Computed values

## aminated monoclinic HfO2(001) with 3.8 × 10¹⁴ cm⁻² bridging NH2 and 3.8 × 10¹⁴ cm⁻² bridging OH, N atom (bonded to 2 H and N, and to Hf of the surface; donating an H bond to O) of intact adsorbed N2H4, θ = 0.95 nm⁻²
HSE06 ΔSCF on r2SCAN+rVV10 geometries results
remark: not checked against measurements; the surface is metastable, as it has a lower form
N 1s CLS vs. the N site with 2 H and one N as bonded neighbors in gas-phase N2H4: -0.54 eV

## zinc-blende InP (F-43m), P on In's site next to P on In's site, charge 0, atom: In with 4 P at 2.54 to 2.64 Å, 3.9 Å from the defect
r2SCAN results
In Bader charge q (ground state): 0.83 e
change in In Bader charge relative to the perfect crystal: 0.01 e

## β-Si3N4(0001) with 6.0 F and 6.0 NH per nm², Zr atom (in C6H18N3Zr; bonded to 3 N, and to F of the surface) of reacted Zr(NMe2)4 (split into C6H18FN3Zr (with F from the slab, with no bond to the surface) and C2H6N (on Si)), coverage 0.67 per nm²
r2SCAN on r2SCAN+rVV10 geometries results
remark: other products may be lower
ground-state q_Bader(Zr): 2.39 e
Bader charge on Zr in the core-hole state, including the charge of the hole: 2.33 e
increase in the adsorbate's Bader electron population with the core hole (an overestimate of the charge transfer): 0.15

## transfer of one chlorine atom from NiCl2* to the surface, leaving NiCl*, on Ni/Si-terminated NiSi(111) with Si preadsorbed at an areal density of 2.6 nm⁻², slab cell with a surface area of 1.16 nm²
r2SCAN+rVV10//rev-vdW-DF2 results
remark: the same calculation in rev-vdW-DF2 missed its lab check on clean surfaces' barriers
E_a of the reverse step, with the products adsorbed apart as the reference: 0.86 eV
apparent activation energy relative to the gas-phase reactant: -3.19 eV
transition-state energy relative to that on the clean surface, both referenced to the gas phase: 0.61 eV

## a-Ga-Zn-O (cation ratio Ga:Zn = 1:1), O atom (bonded to 1 Ga and 2 Zn; 3.92 Å from the defect) at interstitial H (charge -1; as a hydroxyl; nearest metals Zn at 2.4 Å, Ga at 2.5 Å, Ga at 2.6 Å, Zn at 2.6 Å and Ga at 2.9 Å)
LAK on r2SCAN geometries results
remark: such values missed their lab check; a learned potential made the glass; metals trap two of the electrons
¹⁷O quadrupole coupling C_Q (eQV_zz/h): 4.75 MHz

## the transition state of the gas-phase protolysis GeCl2(OCH3)2 + CH3OH → GeCl(OCH3)3 + HCl, singlet path
ωB97X-D3(BJ) results
distance between the H and Cl atoms of the bond being made: 1.66 Å
MBO(H···Cl) for the bond being formed: 0.41

## rutile GeO2, substitutional Ni impurity at the Ge site
DD-RSH-CAM results
closest nickel–oxygen distance, charge state +2: 1.84 Å
Ni off-site displacement, q = +2: 0.31 Å
closest nickel–oxygen distance, charge state +1: 1.92 Å
Ni off-site displacement, q = +1: 0.00 Å
closest nickel–oxygen distance, charge state -1: 1.94 Å
Ni off-site displacement, q = -1: 0.00 Å

## bare β-Ga2O3(010), I atom (bonded to Ga of the surface) of reacted SiH2I2 (split into SiH2 (on O) and 2 × I (on Ga)), coverage 0.73 per nm²
r2SCAN ΔSCF on r2SCAN+rVV10 geometries results
remark: not checked against measurements; the surface is metastable, as it has a lower form; other products may be lower
ΔBE(I 3d5/2) vs. I bonded to Si in SiH2I2(g): -1.57 eV
I 3d5/2 BE shift, initial-state part (reference: I bonded to Si in gas-phase SiH2I2): -0.33 eV
final-state effect on the I 3d5/2 core-electron binding energy shift from I bonded to Si in gaseous SiH2I2: -1.24 eV